Simulation summary

GGA-PBEsol gives Y4Pd3PtBi4 (P-43m) an E_form of -1.00 eV per atom.
optPBE-vdW gives GaMg2NaO4 (I-42m, #121) an E_form of -2.44 eV per atom.
rVV10 gives InSb2Te (P-1) (remark: doubtful: it includes the strain energy of another functional's geometry) an E_form of -0.04 eV per atom.
r²SCAN predicts that CdHfO3 (R-3) has an E_form of -2.76 eV per atom.
PET-OMAD-S (machine-learned potential) predicts that RuRh3Al4 (P4/mmm) has an E_form of -1.01 eV per atom.
LDA predicts that CuAlTe2 (I-42d) has an E_form of -0.33 eV per atom.
GGA-PBEsol gives MoVSb4 (Cm, #8) an E_form of -0.10 eV per atom.
revTPSS gives B2Al4N5P (P3m1) an E_form of -0.73 eV per atom.
HSE predicts that Al4Zn3La2In (P-4m2, #115) has an E_form of -0.48 eV per atom.
HSE predicts that BiLu3O3 (C2/m, #12) has an E_form of -2.87 eV per atom.
optB86b-vdW predicts that InPO2 (R-3m, #166) has an E_form of -1.06 eV per atom.
revTPSS gives Al6ZrTi2 (P6/mmm, #191) an E_form of -0.34 eV per atom.
r2SCAN+rVV10 gives BaY2O4 (barium yttrium oxide) (Cmcm, #63) (remark: doubtful: it includes the strain energy of another functional's geometry) an E_form of -3.62 eV per atom.
LDA predicts that PtCsRbC2 (P3m1, #156) has an E_form of -0.03 eV per atom.
r²SCAN gives Au2Al2S3Se (C2) an E_form of -0.71 eV per atom.
r2SCAN+D4 predicts that HgCd4Te5 (Imm2, #44) (remark: doubtful: it includes the strain energy of another functional's geometry) has an E_form of -0.47 eV per atom.
HSE predicts that SnCdAg2S4 (Pm, #6) has an E_form of -0.40 eV per atom. Experimentally, SnCdAg2S4 (phase not stated) has a formation enthalpy of -383.3 kJ/mol (298 K).
r2SCAN+D3(BJ)-ATM+SOC gives Ga2InBAs4 (Cm, #8) an E_form of -0.18 eV per atom.
GGA-PBEsol predicts that CoCsS2 (Immm, #71) has an E_form of -0.76 eV per atom.
MACE-MPA-0 (machine-learned potential) predicts that GaNiTa (P-6m2, #187) has an E_form of -0.30 eV per atom.
r²SCAN predicts that Cd5MgS5Se (P3m1) has an E_form of -0.94 eV per atom.
LDA gives Al3NiIr2Ti3 (P-62m, #189) an E_form of -0.82 eV per atom.
optB88-vdW predicts that TiZr2Mg3N6 (C2/m, #12) has an E_form of -1.83 eV per atom.
HSE gives Pb3Ga2O6 (I4/mmm) an E_form of -1.25 eV per atom.